Simulation summary

* Si-doped tetragonal HfO₂ (P42/nmc) with 6.25% of the cation sites substituted, polar-phase (111) in-plane lattice, ε∥ = -3%, this phase in its lowest-energy epitaxial orientation, single quasirandom Hf₃₀Si₂O₆₄ supercell: PBEsol (remark: not checked against measurements; the tetragonal cell is distorted, and is tetragonal only on average) mean optical dielectric constant 4.95
* t-phase ZrO₂ (space group P42/nmc) with 6.25 cation% Ca and 6.25 cation% W, zero external stress, random alloy modelled by one Zr₂₈Ca₂W₂O₆₄ SQS: LDA (remark: not checked against measurements) mean optical dielectric constant 5.58
* Pca21-phase HfO₂ with Zr on 75% of cation sites, the Zr dopants taking adjacent cation planes normal to the polar phase's c axis in succession, no external stress, supercell composition Zr₂₄Hf₈O₆₄: r²SCAN+rVV10 (remark: not checked against measurements) mean optical dielectric constant 4.98
* polar Pca2₁ HfO₂ with cation-site fractions of 6.25% Sc and 6.25% Ta, zero external stress, random alloy modelled by one Hf₂₈Sc₂Ta₂O₆₄ SQS: LDA (remark: not checked against measurements) mean optical dielectric constant 5.23
* tetragonal (P42/nmc) ZrO2 with Ge on 3.12% of the cation sites and uncompensated vacancies on 3.12% of the O sites, stress-free, one quasi-random Zr31GeO62 cell: PBEsol (remark: not checked against measurements) mean optical dielectric constant 6.01
* tetragonal ZrO₂ in P42/nmc with non-compensating O vacancies at 3.12% of the O sites, Zr₃₂O₆₂ supercell in its lowest-energy orientation, clamped to the -2% biaxially strained (001) plane of the polar phase: r²SCAN+rVV10 (remark: not checked against measurements) mean optical dielectric constant 5.60
* Ce-doped tetragonal Hf₀.₅Zr₀.₅O₂ (P42/nmc) with 6.25% of the cation sites substituted, polar-phase (111) in-plane lattice, ε∥ = 0%, this phase in its lowest-energy epitaxial orientation, single quasirandom Hf₁₅Zr₁₅Ce₂O₆₄ supercell: r²SCAN+rVV10 (remark: not checked against measurements) mean optical dielectric constant 5.07
* tetragonal (P42/nmc) ZrO2 with S on 3.12% of the anion sites, no external stress, supercell composition Zr₃₂O₆₂S₂: PBEsol (remark: not checked against measurements; the tetragonal cell is distorted, and is tetragonal only on average) mean optical dielectric constant 5.74